Simulation summary

[HSE06+D3] ZrSn2Se6 [R-3], sheet, 1 layer: average distance from each atom to its closest neighbor = 2.702 Å, geometric thickness (center to center of the outermost atoms) = 3.135 Å, a-axis lattice constant = 6.615 Å
[r²SCAN] Co₃PtCu₅ [Fmm2, no. 42] (remark: doubtful): DOS within ~0.4 eV of E_F = 0.680 states/eV per atom
[r²SCAN] (101)-oriented Cu₂O surface [P4₃2₁2, no. 96], 7.0 Å film (remark: doubtful: the cells may differ in a second way, such as a distortion that only some of them made, so their differences needn't come from the stated change): ionization potential (IP) = 5.02 eV [observed: Cu2O (Pn-3m): ionisation energy 5.15 eV (photoemission threshold)]
[PBEsol] (010)-oriented BaPtAuBiSb surface [P2₁/m, no. 11], 7.2 Å film (remark: doubtful): DOS within ~0.2 eV of E_F = 0.642 states/eV per atom
[PET-OMAD-S (machine-learned potential)] HfIrCuAl [F-43m]: polycrystalline longitudinal sound velocity = 4.107 km/s, shear sound speed (polycrystalline) = 1.546 km/s, Debye temperature from elastic constants = 211.3 K
[r2SCAN+D3(BJ)] VNbW2O10 [P4mm], neutral V-on-W antisite, 28-atom cell: total spin moment m_s of the cell = 1.081 μ_B, largest local magnetic moment (spin contribution) = 0.674 μ_B
[PET-MAD-S 1.6 (machine-learned potential)] GaAl₄As₂Sb₃ [I-4m2, no. 119], substitutional Ge on the Ga site (Ge_Ga), 1 in 5: substitution energy = 1.04 eV
[PET-OMat-S (machine-learned potential)] Mg3Ga [Pm-3m], (311) surface, 11.7 Å film: surface energy per unit area = 0.64 J/m²
[EAM (force field)] FePt₄Ni₃ [I4/mmm, no. 139]: C44 = 88.24 GPa, VRH Poisson's ratio = 0.381, polycrystalline longitudinal sound velocity = 4.151 km/s, shear sound speed (polycrystalline) = 1.818 km/s, Debye temperature from elastic constants = 262.2 K
[SevenNet-l3i5 (machine-learned potential)] LaB2C [R-3m], Sc substituting for La (3-fold site), 1 in 6: substitution energy = -0.04 eV
[HSE06] BaAu₂GeTe₄ [I222, no. 23], substitutional Sn on the Ge site (Sn_Ge), 1 in 4 (remark: doubtful: it includes the strain energy of another functional's geometry): substitution energy = -0.29 eV
[r2SCAN-L] Mo3VTe2Se6 [Pm]: DOS within ~0.4 eV of E_F = 0.431 states/eV per atom